rSCAN gives a (100)-oriented beta-GaAlO3 surface (11.8-Å-thick slab) an electron affinity (EA) of 3.6 eV.
revPBE predicts that a (010)-oriented orthorhombic Ta2O5 surface (Cmmm) (13.0-Å-thick slab) has an electron affinity (EA) of 4.4 eV. Measurements on Ta2O5 (phase not stated) find an electron affinity of 3.3 eV.
PBEsol gives a (100)-oriented tetragonal YOF surface (5.7-Å-thick slab) an electron affinity (EA) of 1.3 eV.
HSE06 predicts that substitutional Zn in a sheet of P (1/32 substitution) has an electron affinity (EA) of 5.8 eV.